Computed values

WPt [Amm2]
functional: DFT (r2SCAN)
Drude plasma energy ħΩ_p: 2.98 eV
RMS Fermi velocity: 2.88 ×10⁵ m/s
ρ0 × λ: 18.4 ×10⁻¹⁶ Ω m²
minimum plasma frequency: 2.71 eV
ωp,max: 3.40 eV
best-axis ρλ: 15.0 ×10⁻¹⁶ Ω m²

Cu2AgAl [No. 59]
functional: DFT (r2SCAN)
Drude plasma energy ħΩ_p: 7.72 eV
RMS Fermi velocity: 9.90 ×10⁵ m/s
ρ0 × λ: 8.62 ×10⁻¹⁶ Ω m²
minimum plasma frequency: 7.18 eV
ωp,max: 8.65 eV
best-axis ρλ: 7.42 ×10⁻¹⁶ Ω m²